Simulation summary

[vdW-DF] V3S2Te4 in P3m1, in the unit cell of Nb3S2Te4: average DOS within approximately ±0.2 eV of the Fermi level = 0.374 states/eV per atom, DOS spin polarization near E_F = 47.01 %, largest on-site spin moment = 1.378 μ_B
[DFT-r2SCAN] IrCu6 in R-3m, +1% uniaxial strain along [0001]: average DOS within approximately ±0.2 eV of the Fermi level = 0.377 states/eV per atom, total energy per atom referenced to zero strain = 0.963 meV/atom, stress along the uniaxial loading direction (positive for tension) = 2.729 GPa
[OFR2] B2 MnPd, under biaxial strain of -1.2% in the (001) plane (remark: not the ground state): average DOS within approximately ±0.2 eV of the Fermi level = 0.494 states/eV per atom, average v_F = 5.340 10⁵ m/s, DOS spin polarization near E_F = -45.85 %, largest on-site spin moment = 4.014 μ_B, mean biaxial stress (tension positive) = 1.078 GPa [experimental value: unstrained MnPd (P4/mmm): ordered moment = 4.4 μB (for Mn, neutron diffraction)]
[DFT-HSE06] MgGa6Al in P4/mmm (remark: doubtful: the k-mesh, or the interpolation on it, may be too coarse): average DOS within approximately ±0.2 eV of the Fermi level = 0.329 states/eV per atom
[r2SCAN-L] CuGePSe in R3m, +1.5% biaxial strain in the (10-10) plane: average DOS within approximately ±0.2 eV of the Fermi level = 0.160 states/eV per atom, average v_F = 3.620 10⁵ m/s
[vdW-DF] Ag2CuS2 in P21/c: average DOS within approximately ±0.2 eV of the Fermi level = 0.455 states/eV per atom
[rMS-RPBEl] Sr2CrO3H in Immm (remark: not the ground state): average DOS within approximately ±0.2 eV of the Fermi level = 0.143 states/eV per atom, DOS spin polarization near E_F = 100 %, largest on-site spin moment = 2.760 μ_B
[LAK] TiNbSn2As2 in P4mm: average DOS within approximately ±0.2 eV of the Fermi level = 0.281 states/eV per atom